Crystal  Space group  Case  Theory  Result
Ti5Ag4  I4/mmm  -  r2SCAN meta-GGA  heat of formation -0.03 eV/atom
orthorhombic Rb₂BeZnAs₂  Pccm, No. 49  -  HSE06+D3  magnetic moment per atom 0.00 Bohr magnetons per atom
monoclinic Ti₂BN  P2₁/m, No. 11  -  r2SCAN meta-GGA  average volume per atom 10.3 Å3/atom
tetragonal Fe₃AlSi₂ (111) surface  P4/mmm, No. 123  no spin  r2SCAN meta-GGA  work function Φ 4.73 eV
tetragonal MgBe₇Si₈P₁₆  P4̄, No. 81  -  LAK  average volume per atom 17.4 Å3/atom
orthorhombic VO(AsO₄)  Pnma, No. 62  -  r2SCAN+rVV10  theoretical E_gap 2.27 eV
CuScHf3Ge4Se12  R3m  -  r2SCAN+D4  average volume per atom 24.5 Å3/atom
trigonal Li₆MgZnP  P3m1, No. 156  -  r2SCAN meta-GGA  heat of formation -0.34 eV/atom
monoclinic CrCoSi₂  P2₁, No. 4  -  r2SCAN meta-GGA  magnetic moment per atom 0.20 Bohr magnetons per atom
tetragonal HfNi₃  I4/mmm, No. 139  -  r2SCAN, from the Fermi surface  average plasma frequency 2.97 eV
2H-LaBr2  P63/mmc  -  r2SCAN+D4  largest atom-resolved magnetic moment 0.35 μB; saturation magnetisation μ_0M_s 0.00 T; energy of the lowest non-ferromagnetic order relative to the ferromagnetic state -1 meV per magnetic atom
cubic Hg₄Ge₂₃  Pm3̄n, No. 223  -  r2SCAN+rVV10  heat of formation 0.04 eV/atom